First-principles data

hexagonal VAuGa (space group P-62m) was studied in PBEsol (remark: not the ground state), where its elastic stiffness coefficient c13 equals 103.2 GPa, its elastic stiffness coefficient c33 equals 168.9 GPa, its elastic stiffness coefficient c44 equals 58.37 GPa, its largest single-site spin moment (m_max) equals 1.423 μB, its ν_H equals 0.360 and its polycrystalline longitudinal sound velocity equals 4.187 km s⁻¹.
Within PBEsol, YLa (space group P-6m2) is found to have an elastic stiffness coefficient c13 of 23.89 GPa, an elastic stiffness coefficient c33 of 59.82 GPa, an elastic stiffness coefficient c44 of 16.03 GPa, a direction-averaged ω_p of 3.959 eV, an unscreened plasma energy in the basal plane of 3.950 eV and a c-axis Drude plasma frequency of 3.979 eV.
Mg5ZnSe2Te4 (space group P3m1) was studied in PBEsol, where its elastic stiffness coefficient c13 equals 27.62 GPa, its elastic stiffness coefficient c33 equals 69.21 GPa, its elastic stiffness coefficient c44 equals 11.63 GPa, its ν_H equals 0.346, its polycrystalline longitudinal sound velocity equals 3.891 km s⁻¹ and its transverse sound velocity v_t of the polycrystalline aggregate equals 1.887 km s⁻¹.
tetragonal BeZn4Se5 (space group I-4m2) was studied in PBEsol, where its elastic stiffness coefficient c13 equals 54.20 GPa, its elastic stiffness coefficient c33 equals 96.85 GPa, its elastic stiffness coefficient c44 equals 42.63 GPa, its ν_H equals 0.296, its polycrystalline longitudinal sound velocity equals 4.605 km s⁻¹ and its transverse sound velocity v_t of the polycrystalline aggregate equals 2.480 km s⁻¹.